Within LDA, a neutral O vacancy (site 2 of 2) in RbLaAu4O8 (I-4) (28-atom cell, from the pure elements) (remark: doubtful: it includes the strain energy of another functional's geometry) is found to have a formation energy of 2.49 eV.
Within SevenNet-0 (machine-learned potential), a neutral missing O atom (next to 3 Al) in monoclinic GaAlO3 (Cm) (30-site supercell, all Δμ = 0 relative to the elemental phases) is found to have a formation energy of 7.10 eV.